Computed values

When a shorted FeCAP made of (111)-oriented Pca21 Hf0.5Zr0.5O2 and Co(0001) electrodes (abrupt monodomain MFM stack, ordered alloy of 6 cation layers, hcp Co strained to the ferroelectric's lattice, P with respect to cubic fluorite) is calculated with LDA on r2SCAN+rVV10 geometries (remark: the same calculation in r2SCAN+rVV10 missed its lab check; includes any change in the interface's bonding), the ΔΦB for electrons (P away from electrode − P toward electrode) is 0.02 eV.

When a wurtzite Al0.67Sc0.33N(0001) capacitor with short-circuited W(110) electrodes (8 cation monolayers, alloy ordered with zigzag chains of the minor cation, misfit taken up by straining the bcc W, atomically abrupt interfaces, no domain walls) is calculated with TASK on r2SCAN+rVV10 geometries (remark: the same calculation in r2SCAN+rVV10 missed its lab check; includes any change in the interface's bonding), the ΔΦB for electrons (P away from electrode − P toward electrode) is -0.55 eV.

When a P4mm PbTiO3(001) slab between two SrO-terminated SrRuO3(001) electrodes held at the same potential (TiO2-terminated film of 17 cation planes, cubic perovskite SrRuO3 electrodes coherently strained to the film, sharp interfaces, monodomain) is calculated with TASK on r2SCAN+rVV10 geometries (remark: the same calculation in r2SCAN+rVV10 missed its lab check; sensitive to spin; carriers spilled into the film in r2SCAN+rVV10, so barriers and fields reflect a pinned band edge, not the interface; includes any change in the interface's bonding), the ΔΦB for electrons (P away from electrode − P toward electrode) is 1.62 eV.

We ran PBEsol with a finer k-mesh on r2SCAN+rVV10 geometries on the NbN/GaN/NbN stack in short circuit ((0001)-oriented wurtzite film, N-terminated (111) electrodes) (thickness 8 cation planes, B1-NbN strained in plane to the ferroelectric, atomically sharp interfaces, monodomain) (remark: the same calculation in r2SCAN+rVV10 missed its lab check; includes any change in the interface's bonding) and found that its ΔΦB for electrons (P away from electrode − P toward electrode) is 0.34 eV.

We ran PBEsol with a finer k-mesh on r2SCAN+rVV10 geometries on a ferroelectric Pca2_1 HfO2(001) film sandwiched between Ta-terminated TaC(111) electrodes under short-circuit conditions (single-domain slab with 8 cation planes, rock-salt-structured TaC strained to match it, abrupt contacts, P = 0 for cubic fluorite) (remark: the same calculation in r2SCAN+rVV10 missed its lab check; includes any change in the interface's bonding) and found that its ΔΦB for electrons (P away from electrode − P toward electrode) is -0.56 eV.

We ran TASK on r2SCAN+rVV10 geometries on a shorted FeCAP made of (001)-oriented Pca21 Hf0.5Zr0.5O2 and Hf(0001) electrodes (abrupt monodomain MFM stack, ordered alloy of 8 cation layers, hcp Hf strained to the ferroelectric's lattice, P with respect to cubic fluorite) (remark: the same calculation in r2SCAN+rVV10 missed its lab check; the electrode is strained by up to 5.1%; includes any change in the interface's bonding) and found that its ΔΦB for electrons (P away from electrode − P toward electrode) is -0.39 eV.

When a metal–ferroelectric–metal stack (P4mm BaTiO3 (001) film, RuAl (001) electrodes with Ru termination, short-circuited) (film: 17 cation layers, termination: BaO, electrodes: RuAl (CsCl prototype) strained to the film, model: abrupt single-domain) is calculated with PBEsol on r2SCAN+rVV10 geometries (remark: the same calculation in r2SCAN+rVV10 missed its lab check; the electrode is strained by up to 5.9%; carriers spilled into the film in r2SCAN+rVV10, so barriers and fields reflect a pinned band edge, not the interface; includes any change in the interface's bonding), the ΔΦB for electrons (P away from electrode − P toward electrode) is 0.18 eV.

When a short-circuited metal-ferroelectric-metal capacitor with (001)-oriented Pca21 ZrO2 and IrAl(110) electrodes (thickness 8 cation planes, CsCl-structured IrAl strained in plane to the ferroelectric, atomically sharp interfaces, monodomain, polarization with respect to the cubic fluorite phase) is calculated with PBEsol on r2SCAN+rVV10 geometries (remark: the same calculation in r2SCAN+rVV10 missed its lab check; sensitive to the k-mesh; includes any change in the interface's bonding), the ΔΦB for electrons (P away from electrode − P toward electrode) is -0.11 eV.

We ran PBEsol on r2SCAN+rVV10 geometries on a shorted FeCAP made of (111)-oriented Pca21 Hf0.5Zr0.5O2 and Ru(0001) electrodes (6 cation planes thick, ordered alloy, hcp Ru strained to fit the film, abrupt single-domain model, polarization counted from cubic fluorite, with 1 O removed for each outermost cation at its top interface, at the top electrode) (remark: the same calculation in r2SCAN+rVV10 missed its lab check; includes any change in the interface's bonding) and found that its ΔΦB for electrons (P away from electrode − P toward electrode) is 0.10 eV.

When a ferroelectric Pca2_1 Hf0.5Zr0.5O2(111) film sandwiched between W-terminated WN(0001) electrodes under short-circuit conditions (6-cation-layer film, cation-ordered, WN electrodes (NiAs structure) strained to the film's lattice, monodomain, sharp interfaces, polarization referenced to the cubic fluorite phase) is calculated with LDA on r2SCAN+rVV10 geometries (remark: the same calculation in r2SCAN+rVV10 missed its lab check; includes any change in the interface's bonding), the ΔΦB for electrons (P away from electrode − P toward electrode) is -0.57 eV.

When a shorted capacitor of wurtzite Al0.67Sc0.33N (0001) between Pt(001) electrodes (8 cation planes thick, ordered alloy with zigzag chains of the rarer cation, fcc Pt strained to fit the film, abrupt single-domain model) is calculated with RPBE on r2SCAN+rVV10 geometries (remark: the same calculation in r2SCAN+rVV10 missed its lab check; the electrode is strained by up to 5.8%; includes any change in the interface's bonding), the ΔΦB for electrons (P away from electrode − P toward electrode) is -0.19 eV.

When the IrAl/Al0.67Sc0.33N/IrAl stack in short circuit ((0001)-oriented wurtzite film, Al-terminated (001) electrodes) (monodomain layer 8 cation planes thick, lower-fraction cation ordered into zigzag chains, abrupt junctions, IrAl (CsCl prototype) strained to be commensurate with the layer) is calculated with RPBE on r2SCAN+rVV10 geometries (remark: the same calculation in r2SCAN+rVV10 missed its lab check; the electrode is strained by up to 5.7%; a band edge may be pinned at the Fermi level; includes any change in the interface's bonding), the ΔΦB for electrons (P away from electrode − P toward electrode) is -1.14 eV.